{"compound": "Y3Rh2Ge4", "space_group": "C2/m", "method": "DFT-r2SCAN", "elastic constant (C46) [GPa]": 5.1}
{"compound": "La3WO6Cl3", "space_group": "#176", "method": "DFT-r2SCAN", "elastic constant (C11) [GPa]": 166, "elastic constant (C12) [GPa]": 67.0, "elastic constant (C13) [GPa]": 53.7, "elastic constant (C33) [GPa]": 206, "elastic constant (C44) [GPa]": 47.7}